First-principles data

According to PBEsol, the hexagonal LaPd₂Ga₃(112̄0) surface [P6/mmm] has a surface energy of 1.25 J m-2.

According to the study of adsorption in HSE06+D4 (starting from r²SCAN's structures), the (0001) surface of InAlO3 [R-3] (slab: large) has an E_ads of OH (HSE06+D4) of 1.74 eV.